Calculated properties

| crystal | system | method | remark | in-plane stress along the cell's 5.01 Å edge (of the equally strained bulk crystal, positive if tensile) [GPa] | in-plane stress perpendicular to the cell's 5.01 Å edge (of the equally strained bulk crystal, positive if tensile) [GPa] | in-plane shear stress magnitude along the cell's 5.01 Å edge (of the equally strained bulk crystal) [GPa] | surface stress along the cell's 5.01 Å edge (positive if tensile) [N/m] | surface stress perpendicular to the cell's 5.01 Å edge (positive if tensile) [N/m] | magnitude of the shear surface stress along the cell's 5.01 Å edge [N/m] |
|---|---|---|---|---|---|---|---|---|---|
| a free-standing (001) film of 6 cation layers cut from tetragonal (P42/nmc) ZrO2 | indexed on a 3.6 × 3.6 × 5.2 Å cell, at -1.5% biaxial strain, bare | r²SCAN+rVV10 | not checked against measurements | -9.18 | -9.18 | 0.04 | 2.79 | 2.79 | 5.78 |